Calculated properties

| compound | space group | theory | result |
|---|---|---|---|
| SnMo2F8 | No. 2 | DFT-r2SCAN | density ρ 4.15 g/cm3; energy above the convex hull of competing phases 19 meV per atom; cohesive energy per atom 4.49 eV per atom |
| YHfPd6 | No. 194 | DFT-r2SCAN | density ρ 11.43 g/cm3; energy above the convex hull of competing phases 28 meV per atom; cohesive energy per atom 5.26 eV per atom; D(EF) 0.17 per eV per atom |
| Sr2Bi3FeO12 | P-31m | DFT-HSE06 | density ρ 6.43 g/cm3; energy above the convex hull of competing phases 106 meV per atom |
| InAlAs2 | No. 160 | DFT-r2SCAN | density ρ 4.75 g/cm3; energy above the convex hull of competing phases 27 meV per atom; cohesive energy per atom 3.41 eV per atom |